According to r2SCAN, a Ga atom (bonded to 4 O at 1.78 to 1.87 Å) in Ga2O3 in the amorphous state (defect-free, quenched sample 4) (remark: such values missed their lab check; a learned potential made the glass) has a gallium-71 quadrupolar coupling C_Q of -19.1 MHz and a quadrupolar asymmetry parameter ηQ of 0.37.
According to LAK on r2SCAN geometries, a Ga atom (bonded to 5 O; 3.76 Å from the defect) at an O vacancy holding two H (charge 0; as two H on metals; the missing O was bonded to 2 In and 1 Ga; nearest metals Ga at 1.9 Å, In at 2.0 Å, In at 2.5 Å, Zn at 3.1 Å and Ga at 3.4 Å) in melt-quenched amorphous InGaZnO4 (quench rate 3 K/ps) (remark: such values missed their lab check; a learned potential made the glass) has a gallium-71 quadrupolar coupling C_Q of 19.6 MHz.
According to r2SCAN with semicore states, a Ga atom (bonded to 5 O at 1.89 to 1.99 Å) in amorphous In-Ga mixed oxide with a molar In-to-Ga ratio of 1:2 (defect-free, quenched sample 2) (remark: such values missed their lab check; a learned potential made the glass) has a gallium-71 quadrupolar coupling C_Q of -18.8 MHz.
According to HSE06 on r2SCAN geometries, a Ga atom (bonded to 4 O; 2.90 Å from the defect) at an O vacancy (charge +2; the missing O was bonded to 2 In and 1 Zn; nearest metals In at 2.3 Å, In at 2.6 Å, Zn at 2.8 Å, Ga at 2.9 Å and Ga at 3.4 Å) in amorphous In-Ga-Zn oxide (In:Ga:Zn = 3:2:1) (remark: such values missed their lab check; a learned potential made the glass) has a gallium-71 quadrupolar coupling C_Q of -21.0 MHz.
At the LAK on r2SCAN geometries level, a Ga atom (bonded to 4 O at 1.79 to 1.88 Å) in amorphous In-Ga-Zn-O (In:Ga:Zn = 2:2:1) (defect-free, quenched sample 1) (remark: such values missed their lab check; a learned potential made the glass) shows a gallium-71 quadrupolar coupling C_Q of -24.0 MHz.
At the LAK on r2SCAN geometries level, a Ga atom (bonded to 4 O; 3.18 Å from the defect) at interstitial H (charge -1; as H on metal; nearest metals In at 1.8 Å, In at 1.9 Å, Ga at 2.8 Å, Ga at 3.2 Å and In at 3.5 Å) in amorphous In-Ga mixed oxide with a molar In-to-Ga ratio of 3:1 (remark: such values missed their lab check; a learned potential made the glass; usually not the lowest form at this charge) shows a gallium-71 quadrupolar coupling C_Q of -20.0 MHz.
According to HSE06 on r2SCAN geometries, a Ga atom (bonded to 4 O and 1 H; to 4 O without the defect; 1.76 Å from the defect) at interstitial H (charge -1; as H on metal; nearest metals Ga at 1.7 Å, Ga at 1.8 Å, In at 2.7 Å, Zn at 3.0 Å and Ga at 3.3 Å) in amorphous In-Ga-Zn-O (In:Ga:Zn = 2:1:2) (remark: such values missed their lab check; a learned potential made the glass; usually not the lowest form at this charge; the sign means little, as η is near 1) has a gallium-71 quadrupolar coupling C_Q of -13.5 MHz.
At the r2SCAN level, a Ga atom (neighbours O at 1.87, 1.88 and 1.92 Å; H at 1.59 Å; nearest metal Zn at 2.85 Å; 1.59 Å from the defect) at an O vacancy holding two H (charge +2; as one H on metal and a hydroxyl; the missing O was bonded to 1 Ga and 3 Zn; nearest metals Ga at 1.7 Å, Zn at 2.1 Å, Zn at 2.2 Å, Zn at 2.7 Å and Ga at 3.0 Å) in amorphous In-Ga-Zn-O (In:Ga:Zn = 1:3:2) (remark: such values missed their lab check; a learned potential made the glass; includes a lasting rearrangement of the glass) shows a gallium-71 quadrupolar coupling C_Q of -10.5 MHz and a quadrupolar asymmetry parameter ηQ of 0.60.
At the r2SCAN level, a Ga atom (bonded to 4 O at 1.80 to 1.91 Å) in amorphous In-Ga-Zn-O (In:Ga:Zn = 3:1:2) (defect-free, quenched sample 6) (remark: such values missed their lab check; a learned potential made the glass) shows a gallium-71 quadrupolar coupling C_Q of 25.5 MHz and a quadrupolar asymmetry parameter ηQ of 0.63.
According to r2SCAN, a Ga atom (bonded to 4 O; 3.97 Å from the defect) at interstitial H (charge -1; as H on metal; nearest metals Zn at 1.8 Å, In at 1.9 Å, Zn at 3.0 Å, Zn at 3.1 Å and In at 3.2 Å) in amorphous In-Ga-Zn-O (In:Ga:Zn = 4:2:3) (remark: such values missed their lab check; a learned potential made the glass; usually not the lowest form at this charge) has a gallium-71 quadrupolar coupling C_Q of 13.7 MHz and a quadrupolar asymmetry parameter ηQ of 0.45.
At the LAK on r2SCAN geometries level, a Ga atom (bonded to 4 O; 2.45 Å from the defect) at interstitial H (charge -1; as a hydroxyl; nearest metals Ga at 2.4 Å, Ga at 2.5 Å, In at 2.6 Å, Zn at 3.0 Å and In at 3.1 Å) in amorphous In-Ga-Zn-O (In:Ga:Zn = 5:1:3) (remark: such values missed their lab check; a learned potential made the glass; it may ionize in a larger cell; metals trap two of the electrons, and in HSE06 such forms are almost never as stable as charge +1; includes a lasting rearrangement of the glass; the sign means little, as η is near 1) shows a gallium-71 quadrupolar coupling C_Q of -16.3 MHz.
At the r2SCAN level, a Ga atom (with a share of the trapped electrons; neighbours O at 1.86, 1.89 and 1.90 Å; nearest metal In at 2.59 Å; 1.49 Å from the defect) at an O vacancy (charge 0; the missing O was bonded to 2 In and 1 Ga; nearest metals Ga at 1.5 Å, In at 1.8 Å, Zn at 3.2 Å, In at 3.3 Å and Zn at 3.4 Å) in amorphous In-Ga-Zn-O (In:Ga:Zn = 5:1:6) (remark: such values missed their lab check; a learned potential made the glass; includes a lasting rearrangement of the glass; the sign means little, as η is near 1) shows a gallium-71 quadrupolar coupling C_Q of 11.6 MHz and a quadrupolar asymmetry parameter ηQ of 0.85.
At the r2SCAN level, a Ga atom (bonded to 5 O; 3.99 Å from the defect) at interstitial H (charge -1; as a hydroxyl; nearest metals Ga at 2.6 Å, In at 2.7 Å, In at 2.8 Å, In at 2.9 Å and Zn at 2.9 Å) in amorphous In-Ga-Zn-O (In:Ga:Zn = 1:4:1) (remark: such values missed their lab check; a learned potential made the glass; metals trap two of the electrons, and in HSE06 such forms are almost never as stable as charge +1; includes a lasting rearrangement of the glass) shows a gallium-71 quadrupolar coupling C_Q of -20.3 MHz and a quadrupolar asymmetry parameter ηQ of 0.23.
At the LAK on r2SCAN geometries level, a Ga atom (bonded to 4 O at 1.84 to 1.90 Å) (the higher in coupling of 2 such) in amorphous In-Ga oxide (In:Ga = 1:1) (defect-free, quenched sample 1) (remark: such values missed their lab check; a learned potential made the glass) shows a gallium-71 quadrupolar coupling C_Q of -8.3 MHz.
At the LAK on r2SCAN geometries level, a Ga atom (bonded to 4 O at 1.84 to 1.94 Å) in amorphous In-Ga oxide (In:Ga = 1:5) (defect-free, quenched sample 2) (remark: such values missed their lab check; a learned potential made the glass) shows a gallium-71 quadrupolar coupling C_Q of 12.6 MHz.